First-principles data

According to DFT-PBEsol, AlCuPtSc in F4̄3m, cubic has a mean density of states in a window of roughly ±0.2 eV centred on E_F of 0.474 states/eV per atom, a Fermi-surface average of v_F of 5.563 10⁵ m/s, an isotropic shear modulus μ (Hill approximation) of 39.58 GPa, a Hill-averaged Young's modulus of 108.9 GPa, an elastic modulus C11 of 177.3 GPa and an elastic modulus C12 of 130.5 GPa.